Simulation summary

CaHPO4·2H2O (space group Cc); r2SCAN and r2SCAN+rVV10 (remark: signs depend on the cell's orientation); lattice contribution to the linear electro-optic coefficient r33: -1.07 pm/V; lattice contribution to the linear electro-optic coefficient r51: 0.27 pm/V; lattice contribution to the linear electro-optic coefficient r42: -0.36 pm/V; lattice contribution to the linear electro-optic coefficient r31: 0.48 pm/V; lattice contribution to the linear electro-optic coefficient r13: 0.20 pm/V; lattice contribution to the linear electro-optic coefficient r11: 0.33 pm/V
orthorhombic Sr₂CaP₂ (space group Cmc2₁, #36); r2SCAN+rVV10; mean on-site force constant Φii of Sr: 64 N/m; mean on-site force constant Φii of Ca: 109 N/m; mean on-site force constant Φii of P: 85 N/m
cubic RhPS (space group P2₁3, #198); r2SCAN; formation energy per atom: -0.85 eV atom⁻¹
rhombohedral chromium(III) fluoride (space group R3̄c, #167), at 600 kelvin; r2SCAN+U; wavenumber below which vibrational modes carry 50% of the heat current: 95 cm-1; wavenumber below which vibrational modes carry 90% of the heat current: 350 cm-1
CaPt3P (space group P4/nmm); r2SCAN; Pt–P nearest-neighbor distance: 2.20 Å; Ca–Pt nearest-neighbor distance: 2.94 Å
Sr2Ti3O8 (space group C2/m), electrons; HSE06 + SOC; thermoelectric power (TEP) at 900 K with doping of 1e+18 per cubic centimetre: -813 μV/K; thermoelectric power (TEP) at 900 K with doping of 1e+19 per cubic centimetre: -614 μV/K; thermoelectric power (TEP) at 900 K with doping of 1e+20 per cubic centimetre: -416 μV/K; thermoelectric power (TEP) at 900 K with doping of 1e+21 per cubic centimetre: -219 μV/K
pseudocubic Si₃P₄ (space group P4̄3m, #215); r2SCAN; elastic modulus c11: 137 GPa; elastic modulus c12: 49.0 GPa; elastic modulus c44: 77.0 GPa
orthorhombic ZrSnTe₄ (space group Cmc2₁, #36); HSE06 + SOC; undoped electrical conductivity over relaxation time along the c axis at 300 K: 0.00012 ×10¹⁸ per Ω m s; undoped electrical conductivity over relaxation time along the c axis at 600 K: 0.042 ×10¹⁸ per Ω m s; undoped electrical conductivity over relaxation time along the c axis at 900 K: 0.36 ×10¹⁸ per Ω m s
monoclinic Mn₂VS₆ (space group C2/m, #12), at 300 kelvin; r2SCAN+rVV10 (remark: metallic, and in good metals electrons carry most of the heat; the lattice part leaves out scattering by electrons, so may be too high); phonon thermal conductivity in the a direction inside one 100 nm grain: 1.9 W/(m·K); b-axis κph within one 100 nm crystallite: 4.2 W/(m·K); lattice thermal conductivity along the c axis within a single 100 nm grain: 1.5 W/(m·K)
orthorhombic Sr₂Pt₂Cu (space group Immm, #71); PBEsol + SOC; temperature coefficient of resistance (TCR) at 300 K: 0.34 % per K; resistivity ρ at T = 77 K: 3.4 μΩ cm; ρ_wire (8 nm, 300 K, best of three axes): 25 μΩ cm; current-weighted carrier mean free path ℓ (300 K): 13 nm; Drude momentum relaxation time at 300 K: 20 fs; electronic thermal conductivity from the Wiedemann–Franz law at 300 K: 44 W/(m·K)
monoclinic TeSe₂ (space group P2₁, #4), hole transport; r2SCAN + SOC (remark: The undoped crystal's own electrons and holes change the coefficient by 10 μV/K or more up to 10¹⁸ per cm³ at 900 K, and the second set's often at heavier doping and lower temperature too. Those values hang on the gap, and on giving electrons and holes the same relaxation time. r2SCAN usually makes a gap too narrow. HSE06 gives these bands a gap of 1.25 eV); thermoelectric power (TEP) at 600 K with doping of 1e+18 per cubic centimetre: 589 μV/K; thermoelectric power (TEP) at 600 K with doping of 1e+19 per cubic centimetre: 393 μV/K; thermoelectric power (TEP) at 600 K with doping of 1e+20 per cubic centimetre: 208 μV/K; thermoelectric power (TEP) at 600 K with doping of 1e+21 per cubic centimetre: 63 μV/K
CdTe (space group P6422); r2SCAN + SOC (remark: The undoped crystal's own electrons and holes change the coefficient by 10 μV/K or more up to 10¹⁹ per cm³ at 900 K, and the second set's often at heavier doping and lower temperature too. Those values hang on the gap, and on giving electrons and holes the same relaxation time. r2SCAN usually makes a gap too narrow. HSE06 gives these bands a gap of 0.81 eV); S_undoped(300 K) with DOS scattering: -943 μV/K; S_undoped(600 K) with DOS scattering: -466 μV/K; S_undoped(900 K) with DOS scattering: -306 μV/K
hexagonal Ti₂Sn (space group P6₃/mmc, #194), Sn 3d level, reference: white tin, in space group 141; r2SCAN; electron binding energy with the Fermi level taken as zero: 484.80 eV; core-level ΔEb: -0.10 eV; core-level shift excluding final-state screening: -0.37 eV; BE shift due to core-hole screening: 0.27 eV
beta-lithium beryllium silicate, negative charge carriers (e⁻); HSE06 + SOC; thermoelectric power (TEP) at 300 K with doping of 1e+18 per cubic centimetre: -419 μV/K; thermoelectric power (TEP) at 300 K with doping of 1e+19 per cubic centimetre: -227 μV/K; thermoelectric power (TEP) at 300 K with doping of 1e+20 per cubic centimetre: -76 μV/K
hexagonal RbV₃O₆(SeO₃)₂ (space group P6₃, #173); r2SCAN; nonpolar reference energy per atom above the polar state: 522 meV per atom
Na2La2Ti3O10 (space group I4/mmm), electrons; r2SCAN + SOC; thermoelectric power (TEP) at 900 K with doping of 1e+18 per cubic centimetre: -571 μV/K; thermoelectric power (TEP) at 900 K with doping of 1e+19 per cubic centimetre: -372 μV/K; thermoelectric power (TEP) at 900 K with doping of 1e+20 per cubic centimetre: -178 μV/K; thermoelectric power (TEP) at 900 K with doping of 1e+21 per cubic centimetre: -72 μV/K